Computed values

## Eu3CoTa2O9 (P-3m1, No. 164)
PBE+U results
volume: 13.2 Å³ per atom